Computed values

PBEsol ΔSCF on r²SCAN geometries run on amorphous Al2O3 between Mo(110) electrodes, Al atom (bonded to 2 O at 1.88 Å and 4 Mo at 2.66 to 3.09 Å; 2.2 Å into the amorphous Al2O3 from the electrode's outer plane) in a stack (remark: atoms' shifts narrowly missed their lab check; one small model of the interface; the stack has a lower, rebuilt form; the oxide's binding energies are probably too high) finished: core-level Al 2p binding energy (from the Fermi level, calibrated to one measured line) = 73.93 eV